{"formula": "CsCeGaSe4", "sg": "P21/m", "xc": "r²SCAN+rVV10", "energy above the hull (EAH) [meV per atom]": 67, "cohesion energy [eV/atom]": 4.14, "ρ [g/cm^3]": 5.19}
{"formula": "PtCaSi2", "sg": "Cmcm", "xc": "DFT-r2SCAN", "R(450 nm) [%]": 37, "R(550 nm) [%]": 36, "R(633 nm) [%]": 42, "R(650 nm) [%]": 46}
{"formula": "MnV2", "sg": "I4/mmm", "xc": "DFT-r2SCAN", "400–700 nm absorption cross section per volume of a sphere in water in the small-particle limit [μm²/μm³]": 8.3, "700–1350 nm absorption cross section per volume of a sphere in water in the small-particle limit [μm²/μm³]": 3.8}
{"formula": "LuGdBa3S6", "sg": "R-3c", "xc": "r²SCAN+rVV10", "Gd magnetic moment [Bohr magnetons]": 6.98}
{"formula": "PtNb2Ti5", "sg": "I4/mmm", "xc": "DFT-r2SCAN", "first-neighbor distance r(Ti–Nb) [angstrom]": 2.79, "first-neighbor distance r(Ti–Pt) [angstrom]": 2.79, "closest Ti–Ti contact distance [angstrom]": 2.79}
{"formula": "NbTi3", "sg": "P63/mmc", "xc": "DFT-r2SCAN", "EFG V_zz (Ti) [×10²¹ V/m²]": 0.60, "EFG asymmetry parameter η at the Ti site": 0.18, "abs(C_Q) for Ti [MHz]": 3.57, "highest-frequency Ti NQR line [MHz]": 0.762, "EFG V_zz (Nb) [×10²¹ V/m²]": 2.17, "EFG asymmetry parameter η at the Nb site": 0.00}
{"formula": "HfIr6Zn5", "sg": "Cmmm", "xc": "DFT-r2SCAN", "absorptive part of the interband relative permittivity at 0.5 eV": 61, "absorptive part of the interband relative permittivity at 0.75 eV": 34, "absorptive part of the interband relative permittivity at 1 eV": 18, "absorptive part of the interband relative permittivity at 1.25 eV": 13, "absorptive part of the interband relative permittivity at 1.5 eV": 12, "absorptive part of the interband relative permittivity at 2 eV": 15}
{"formula": "RuTa2Te4", "sg": "P-1", "xc": "r²SCAN+rVV10", "single-crystal elastic constant C11 [GPa]": 98.2, "single-crystal elastic constant C12 [GPa]": 32.0, "single-crystal elastic constant C13 [GPa]": 10.4, "single-crystal elastic constant C22 [GPa]": 105, "single-crystal elastic constant C23 [GPa]": 9.5, "single-crystal elastic constant C33 [GPa]": 108}
{"formula": "Pd2Te", "sg": "Pnma", "xc": "DFT-HSE06", "calculated band gap including spin-orbit coupling [eV]": 0.00}
{"formula": "PdCuZnGa", "sg": "F-43m", "xc": "DFT-r2SCAN", "ħω_p [eV]": 8.81, "root-mean-square Fermi velocity [×10⁵ m/s]": 12.2, "ρ_0 × λ [×10⁻¹⁶ Ω m²]": 7.78}
{"formula": "Ti8MgS16", "sg": "P-3m1", "xc": "r²SCAN+rVV10", "bulk modulus [GPa]": 49}
{"formula": "Ga2CuRh4Ni", "sg": "P4/mmm", "xc": "DFT-r2SCAN", "ρ × λ (worst axis) [×10⁻¹⁶ Ω m²]": 14.6, "transport spin polarisation [%]": 43}